Calculated properties

| Formula | Symmetry | Case | Method | Remark | Highest optical phonon frequency at Γ [cm⁻¹] |
|---|---|---|---|---|---|
| VNi | P4/mmm | - | PBEsol | without LO-TO splitting | 283 |
| PbSWO<sub>6</sub> | P3, No. 143 | - | HSE06 | without LO-TO splitting | 1032 |
| Mg<sub>2</sub>Sc<sub>2</sub>Ni | I4/mmm, No. 139 | biaxial ε<sub>∥</sub> = +2%, (001) plane | PBEsol | without LO-TO splitting | 275 |
| LaZrPd<sub>2</sub>Ge<sub>2</sub> | P-3m1, No. 164 | using the LaZrNi<sub>2</sub>Ge<sub>2</sub> cell parameters | SevenNet-0 (machine-learned potential) | without LO-TO splitting | 248 |
| Au<sub>2</sub>InSn<sub>2</sub>Sb | P-4m2, No. 115 | - | PBEsol | without LO-TO splitting | 142 |
| Mg<sub>2</sub>Zn<sub>2</sub>SeTe<sub>3</sub> | P-4m2, No. 115 | [100]–[001] shear strain: +1.5% | PBEsol | without LO-TO splitting | 308 |
| Mo<sub>2</sub>RhNi | Pmmm, No. 47 | - | HSE06 | without LO-TO splitting | 254 |
| HfW<sub>2</sub>MoSi<sub>4</sub> | Pm, No. 6 | - | MACE-MPA-0 (machine-learned potential) | without LO-TO splitting | 417 |
| HfAg<sub>2</sub>In | Fm-3m, No. 225 | - | PBEsol | without LO-TO splitting | 140 |
| TaRh | P4/mmm | on the lattice of TaPt | r2SCAN | without LO-TO splitting | 172 |
| Ca<sub>5</sub>VO<sub>6</sub> | C2/m, No. 12 | -1% axial strain in the [010] direction | r2SCAN | not the ground state; without LO-TO splitting | 495 |
| L21 TiRu<sub>2</sub>Ga | - | - | SevenNet-l3i5 (machine-learned potential) | without LO-TO splitting | 221 |
| Y<sub>8</sub>Si<sub>5</sub>C | I-4, No. 82 | +2.4% (001) biaxial strain, out-of-plane dimension fixed | PET-OMat-S (machine-learned potential) | without LO-TO splitting | 341 |
| Pb<sub>2</sub>Sb<sub>2</sub>O<sub>7</sub> | C2/m, No. 12 | - | SOGGA | without LO-TO splitting | 791 |
| Ti<sub>3</sub>RhCo<sub>2</sub> | P4/mmm, No. 123 | - | r2SCAN | doubtful; without LO-TO splitting | 294 |
| CaZn<sub>3</sub>O<sub>4</sub> | R-3m, No. 166 | - | PBEsol | without LO-TO splitting | 540 |